AM05 gives In₄BAs₅ (R3m) (remark: doubtful: it includes the strain energy of another functional's geometry) a formation energy of 0.04 eV/atom.
Measurements on Cd0.75Hg0.25Te (alloy, F-43m) find an optical gap of 1.15 eV (film, electrodeposited as x = 0.72, annealed at 300 C with Hg loss, optical absorption). WC gives Cd₃HgTe₄ (Pmm2) a calculated band gap of 0.15 eV.
LDA gives AlGa₂InN₂As₂ (Cm) (remark: doubtful: it includes the strain energy of another functional's geometry) a formation energy of -0.40 eV/atom.
OFR2 predicts that Nb₂HfZrN₄ (P3m1) has a density of states within about 0.2 eV of the Fermi level of 0.290 states/eV per atom.
GGA-PBEsol gives BaSrGa2Sn2 (P4mm) a formation energy of -0.44 eV/atom.
Experiment gives unstrained Al2S3 (P61) a band gap of 4.1 eV. rVV10 gives Al₂S₃ (dialuminum trisulfide) (C2/m) (-3% biaxial strain parallel to (001)) a calculated band gap of 2.12 eV.
WC predicts that Al₂Ga₂Sr₂TeS₇ (Cm) has an energy of mixing from SrGaAlTe4 and SrGaAlS4 in the P4/nbm structure of 19.32 meV/atom.
MACE-MPA-0 (machine-learned potential) gives Al₂In₂CaBaTe₈ (P422) a transverse speed of sound in a polycrystal of 1.633 km/s and an elastic Debye temperature of 162.0 K.
WC predicts that Mo₂Ge (P4/nmm) has a calculated band gap of 0.00 eV.
Experiment gives unstrained ZnS (4H, P63mc) a band gap of 3.85 eV. mBEEF gives 4H-zinc monosulfide ((0001) in-plane biaxial strain of +3.6%, no out-of-plane cell relaxation) a calculated band gap of 2.74 eV.
PET-OMAD-S (machine-learned potential) gives CdPb₃Te₄ (C2/m) (remark: without LO-TO splitting) a highest zone-center phonon of 111 cm-1.
r²SCAN gives PbSiTeO₆ (P312) (lattice fixed to that of PbGeTeO₆) a lowest optical phonon at the zone centre (negative if imaginary) of 69.86 cm⁻¹, a mean electronic relative permittivity of 4.004, a long-wavelength refractive index (mean over directions) of 2.001 and a birefringence (extraordinary less ordinary index) of -0.035.